Calculated properties

Crystal & Symmetry & Case & experiment & Theory & Remark & Result \\
\hline
ordered Ga0.75Al0.25Se & P63mc & neutral Se vacancy (site 2 of 4), supercell size: 48 atoms & - & HISS & - & computed largest energy gap near the Fermi level 1.264 eV; computed energy gap between occupied and unoccupied states 1.264 eV \\
ordered Sc0.875Ga0.125N & C2/m & neutral H interstitial, supercell size: 32 atoms & - & r2SCAN meta-GGA & - & computed largest energy gap near the Fermi level 0.632 eV; computed energy gap between occupied and unoccupied states 0.000 eV \\
HMnCl3 & P-1 & - & - & HSE06 hybrid DFT & not the ground state & computed largest energy gap near the Fermi level 4.543 eV; computed energy gap between occupied and unoccupied states 4.543 eV; highest spin magnetic moment among all atomic sites 4.581 μB \\
TlCaTeI & - & atomically thin sheet & - & PBEsol+D3(BJ) & - & computed largest energy gap near the Fermi level 2.384 eV; computed energy gap between occupied and unoccupied states 2.384 eV \\
Bi3SbS3Te3 & Cm & I substituting for S (next to 3 Bi), 1 in every 9 substituted & - & DFT-LDA & - & computed largest energy gap near the Fermi level 0.455 eV; computed energy gap between occupied and unoccupied states 0.000 eV \\
Nb2AlLuO8 & P1 & Ta substituting for Nb (6-fold site), 1 in every 6 substituted & - & DD-PBE0 & - & computed largest energy gap near the Fermi level 5.685 eV; computed energy gap between occupied and unoccupied states 5.685 eV \\
SnCdGe2O7 & Imma & neutral O vacancy (site 1 of 4), supercell size: 44 atoms & - & MS0 & - & computed largest energy gap near the Fermi level 1.040 eV; computed energy gap between occupied and unoccupied states 1.040 eV \\
CsBeBr3 & C2/m & - & - & HSE06 hybrid DFT & - & computed largest energy gap near the Fermi level 6.035 eV; computed energy gap between occupied and unoccupied states 6.035 eV \\
K2TaNbO6 & Cm & - & KTa0.5Nb0.5O3 (alloy): band gap = 3.6 eV & SOGGA & - & computed largest energy gap near the Fermi level 2.126 eV; computed energy gap between occupied and unoccupied states 2.126 eV \\
BiMgRbCl6 & P312 & neutral Li interstitial, supercell size: 27 atoms & - & M08-SO & doubtful & computed largest energy gap near the Fermi level 4.209 eV \\
BiNa2KBr6 & R3 & - & - & HSE06 hybrid DFT & - & computed largest energy gap near the Fermi level 4.518 eV; computed energy gap between occupied and unoccupied states 4.518 eV \\
CsK2PdF5 & P4/mbm & - & - & r2SCAN+D3(BJ)-ATM & - & computed largest energy gap near the Fermi level 2.808 eV; computed energy gap between occupied and unoccupied states 2.808 eV \\
ZnAg2ScF7 & Imm2 & - & - & HSE06 hybrid DFT & - & computed largest energy gap near the Fermi level 4.050 eV; computed energy gap between occupied and unoccupied states 4.050 eV \\
IrWHf2O8 & Cmmm & - & - & r2SCAN meta-GGA & doubtful & computed largest energy gap near the Fermi level 0.241 eV; computed energy gap between occupied and unoccupied states 0.241 eV \\
NbAg3Se2Te2 & Cmm2 & - & - & WC & - & computed largest energy gap near the Fermi level 1.071 eV; computed energy gap between occupied and unoccupied states 1.071 eV \\
AlInSc4N6 & P3m1 & O substituting for N (site 1 of 6), 1 in every 24 substituted & - & DFT (PBEsol) & - & computed largest energy gap near the Fermi level 0.599 eV; computed energy gap between occupied and unoccupied states 0.000 eV \\